Computed values

Calculations on C on O's site next to Sc on Hf's site in monoclinic HfO2 (P21/c) (charge +2, spin 1/2, on the O site with 3 Hf at a mean 2.08 Å, about C1 symmetry, nucleus: Hf with 6 O at 2.07 to 2.20 Å and 1 C at 2.29 Å, 2.29 Å from the atom with the most spin) with DD-PBE0 on HSE06 geometries (remark: the isotropic part lacks core polarization) yield an isotropic hyperfine coupling constant of ¹⁷⁷Hf of 37.6 MHz and a ¹⁷⁷Hf anisotropic hyperfine parameter b (A∥ = a + 2b) of 11.9 MHz.